r2SCAN+rVV10 predicts that a KYS2(10-14) [R-3m]/VFeSb(110) [F-43m] junction has a work of separation of 0.869 J/m^2, a d_min (film–substrate) of 2.40 Å and an interface dipole barrier of -1.24 eV.

r2SCAN+rVV10 gives I4/mcm Ta2Si(101) on Pbcn W2C(010) a work of separation of 5.16 J/m^2, a d_min (film–substrate) of 2.17 Å and a contact potential Vc of -0.678 eV.

r2SCAN+rVV10 predicts that an Ag(100) [Fm-3m]/Rb2PtS2(011) [Immm] junction (remark: this method failed a lab check: work of separation) has a work of separation of 0.541 J/m^2.

r2SCAN+rVV10 predicts that Cu(111) bonded to valentinite-structured Sb2O3(100) (remark: this method failed a lab check: a work of adhesion's change between two substrates) has a work of separation of 0.510 J/m^2, an effective work of adhesion min(W_sep, 2γ_metal) of 0.508 J/m^2 and a wetting angle θ of 137 deg.

r2SCAN+rVV10 predicts that an AlN(10-10) [P63mc]/Si3N4(11-20) [P63/m] junction has a work of separation of 1.93 J/m^2, a d_min (film–substrate) of 1.54 Å and an interface dipole barrier of -2.75 eV.

r2SCAN+rVV10 predicts that a KF(100) [Fm-3m]/Ca4Sb2O(001) [I4/mmm] junction has a work of separation of 0.432 J/m^2, a d_min (film–substrate) of 2.27 Å and an interface dipole barrier of -3.02 eV.

r2SCAN+rVV10 predicts that 2L-Sr2CuO2Br2 has a work of separation of 0.309 J/m^2, a shear stiffness per unit area of 36.0 GPa/nm and an interlayer distance between facing atomic planes of 2.54 Å.

r2SCAN+rVV10 gives a HfSiS(001) [P4/nmm]/ZnTiO3(10-14) [R-3] junction (remark: this method failed a lab check: work of separation) a work of separation of 0.400 J/m^2.

r2SCAN+rVV10 predicts that a Pt(111) [Fm-3m]/CsAu(110) [Pm-3m] junction (remark: this method failed a lab check: work of separation) has a work of separation of 1.54 J/m^2.

r2SCAN+rVV10 predicts that Cmcm MgTi2O5(110) on 4H SiC(11-20) has a work of separation of 2.25 J/m^2, a d_min (film–substrate) of 1.70 Å and an interface dipole barrier of -1.42 eV.

r2SCAN+rVV10 predicts that a Nb(111) [Im-3m]/KO(111) [Cmce] junction (remark: this method failed a lab check: work of separation) has a work of separation of 2.16 J/m^2.

r2SCAN+rVV10 predicts that a BeO(11-20) [P63mc]/ScPtSb(100) [F-43m] junction, fit 2 has a work of separation of 0.610 J/m^2, a d_min (film–substrate) of 2.39 Å and an interface dipole barrier of -0.711 eV.

r2SCAN+rVV10 predicts that a Cu(111) [Fm-3m]/BaMg2As2(10-11) [P-3m1] junction (remark: this method failed a lab check: work of separation) has a work of separation of 1.16 J/m^2.

r2SCAN+rVV10 predicts that P42/mnm IrO2(110) on R-3 Mo3Te4(10-11) has a work of separation of 1.16 J/m^2, a d_min (film–substrate) of 2.02 Å and a contact potential Vc of 0.977 eV.

r2SCAN+rVV10 predicts that a HfIr3(100) [Pm-3m]/Co(10-10) [P63/mmc] junction has a work of separation of 4.84 J/m^2, a d_min (film–substrate) of 2.32 Å and a contact potential Vc of 0.329 eV.

r2SCAN+rVV10 predicts that a NbN(10-10) [P-6m2]/MgO(100) [Fm-3m] junction (remark: this method failed a lab check: work of separation) has a work of separation of 2.20 J/m^2.

r2SCAN+rVV10 predicts that Pm-3m SrTiO3(110) on F-43m BP(110) has a work of separation of 1.49 J/m^2, a d_min (film–substrate) of 1.44 Å and an interface dipole barrier of -1.73 eV.

r2SCAN+rVV10 gives P-3m1 SrZn2As2(10-11) on Pnma CsPbBr3(010) a work of separation of 0.551 J/m^2, a d_min (film–substrate) of 2.69 Å and an interface dipole barrier of -0.957 eV.

r2SCAN+rVV10 predicts that Fm-3m NaI(100) on Pm-3m BaZrO3(100) has a work of separation of 0.460 J/m^2, a d_min (film–substrate) of 2.44 Å and an interface dipole barrier of 0.999 eV.

r2SCAN+rVV10 gives an AgGaS2(101) [I-42d]/BaSnO3(110) [Pm-3m] junction, fit 2 a work of separation of 0.847 J/m^2, a d_min (film–substrate) of 1.82 Å and an interface dipole barrier of 0.751 eV.

r2SCAN+rVV10 gives a Pd(111) [Fm-3m]/La2O2Se(0001) [P-3m1] junction (remark: this method failed a lab check: work of separation) a work of separation of 1.43 J/m^2.

r2SCAN+rVV10 predicts that Pnma Mg2SiO4(100) on P63/mmc MoTe2(0001) has a work of separation of 0.434 J/m^2, a d_min (film–substrate) of 2.91 Å and an interface dipole barrier of 0.210 eV.

r2SCAN+rVV10 predicts that a Rb2S(111) [Fm-3m]/MoTe2(0001) [P63/mmc] junction has a work of separation of 0.218 J/m^2, a d_min (film–substrate) of 3.59 Å and an interface dipole barrier of -1.27 eV.

r2SCAN+rVV10 gives a BP(110) [F-43m]/ZnSnO3(11-20) [R3c] junction a work of separation of 2.84 J/m^2, a d_min (film–substrate) of 1.45 Å and an interface dipole barrier of -0.0274 eV.

r2SCAN+rVV10 gives a ScPt(110) [Pm-3m]/Sm2O2S(0001) [P-3m1] junction, fit 2 (remark: this method failed a lab check: work of separation) a work of separation of 1.73 J/m^2.

r2SCAN+rVV10 predicts that a Ca(100) [Fm-3m]/CaGeN2(001) [I-42d] junction (remark: this method failed a lab check: work of separation) has a work of separation of 2.37 J/m^2.

r2SCAN+rVV10 predicts that F-43m AlSb(100) on Cmcm CaPtO3(011) has a work of separation of 2.27 J/m^2, a d_min (film–substrate) of 1.78 Å and an interface dipole barrier of -0.454 eV.

r2SCAN+rVV10 gives a FeBO3(0001) [R-3c]/HfS2(0001) [P-3m1] junction a work of separation of 0.215 J/m^2, a d_min (film–substrate) of 2.86 Å and an interface dipole barrier of 0.0758 eV.

r2SCAN+rVV10 predicts that Fm-3m MgO(100) on R-3m RbTmS2(0001) has a work of separation of 0.131 J/m^2, a d_min (film–substrate) of 3.99 Å and an interface dipole barrier of 0.194 eV.

r2SCAN+rVV10 gives a PdHg(110) [P4/mmm]/Ru(10-10) [P63/mmc] junction a work of separation of 3.00 J/m^2, a d_min (film–substrate) of 2.50 Å and a contact potential Vc of -0.385 eV.

r2SCAN+rVV10 gives Fe(110) on HfO2(210) (polar orthorhombic hafnia structure) (remark: this method failed a lab check: a work of adhesion's change between two substrates) a work of separation of 1.77 J/m^2, an effective work of adhesion min(W_sep, 2γ_metal) of 1.77 J/m^2 and a wetting angle θ of 112 deg.

r2SCAN+rVV10 predicts that a HgCdTe2(001) [P-4m2] [zincblende (100)]/Ag2SiS3(001) [P21/c] junction has a work of separation of 0.554 J/m^2, a d_min (film–substrate) of 2.81 Å and an interface dipole barrier of -0.193 eV.